Compound, Space group, Theory, Remark, Energy of mixing from InGaSe2 and InAlSe2 in the Cm structure [meV/atom]
Ga₂AlIn₃Se₆, Cm, DFT (LDA), doubtful: it includes the strain energy of another functional's geometry, -4.180
GaAl₂In₃Se₆, Cm, DFT (LDA), doubtful: it includes the strain energy of another functional's geometry, -8.307